ωB97M-V/SMD//B3LYP-D4 gives intermediate 2 of the aqueous In(OH)2(H2O)-PH2 + HBr reaction (In-P bond breaking, cluster model of InP) (3 further explicit waters, etchant at 1 mol/L, its parts already together, a path on which the metal first binds the new group; at this point: with the bond whole and a new group other than water on the metal) a In-P Wiberg bond order (bond to the leaving group) of 0.45, an intrinsic atomic orbital charge on the central In of 1.31 e, an intrinsic atomic orbital charge on the leaving P of 0.20 e and a In-Br Wiberg bond order (new bond) of 0.73.